Computed values

| Compound | Case | Functional | Remark | log10 of the reactive sticking coefficient at 300 °C, neglecting site blocking by the layer |
|---|---|---|---|---|
| dissociation of adsorbed N2H4 into 2 adsorbed NH2 on Ru(0001) with 2.9 preadsorbed PF3 per nm² | lateral cell area: 1.02 nm² | harmonic transition-state theory on rev-vdW-DF2 | this method missed its lab check on clean surfaces' barriers; any barrier to entering the layer is left out | 0.0 |
| surface reaction N2O_ads → NO_ads + N_ads on Mo(110) with 1.8 × 10¹⁴ cm⁻² of preadsorbed CH2CHCHCH2 | lateral cell area: 1.12 nm² | harmonic transition-state theory on rev-vdW-DF2 | this method missed its lab check on clean surfaces' barriers; the layer has a lower arrangement that the search missed; the layer rearranges into a higher form than its reference, and a lower one may exist | 0.0 |
| reaction BH3* → BH2* + H* on Ir(111) precovered with 1.9 hfac per nm² | 1.61 nm² cell, hfac: hexafluoroacetylacetonate | harmonic transition-state theory on r2SCAN+rVV10//rev-vdW-DF2 | the same calculation in rev-vdW-DF2 missed its lab check on clean surfaces' barriers; any barrier to entering the layer is left out; no saddle was found on the path | 0.0 |
| the reaction Rh(C2H4)2(acac)* → Rh(CH3C(O)CHC(CH2)O)(C2H4)2* + H* on Rh(111) precovered with 7.6 CO per nm² | 1.57 nm² cell, acac: acetylacetonate | harmonic transition-state theory on RPBE//rev-vdW-DF2 | any barrier to entering the layer is left out; may be too fast, as any rise to the separated fragments isn't counted | -35.9 |